Compound  Symmetry  Method  Permittivity at 633 nm (ε1)  Permittivity at 633 nm (ε2)
LaNiGa2  Cmmm  DFT (r2SCAN)  -1.1  15
TiAl  Pmma  DFT (r2SCAN)  4.9  21
La2Pt6InB  R-3m  DFT (r2SCAN)  0.43  19
La2Au7Al3  P2/m  DFT (r2SCAN)  -6.8  13